First-principles data

## alpha-quartz SiO2 (P3221), B on Si's site next to interstitial K, charge +1, spin 1/2, about C1 symmetry
r2SCAN on HSE06 geometries results
integrated spin density summed over all B sites: 0.00 electrons
integrated spin density summed over all K sites: 0.00 electrons
integrated spin density summed over all O sites: 1.01 electrons
integrated spin density summed over all Si sites: -0.01 electrons

## HfSiO₄ (I4₁/amd), B_{Si}-V_{O}, 0 charge state, S = 1/2, symmetry close to Cs
r2SCAN on HSE06 geometries results
integrated spin density summed over all B sites: 0.07 electrons
integrated spin density summed over all Hf sites: 0.61 electrons
integrated spin density summed over all O sites: 0.31 electrons
integrated spin density summed over all Si sites: 0.01 electrons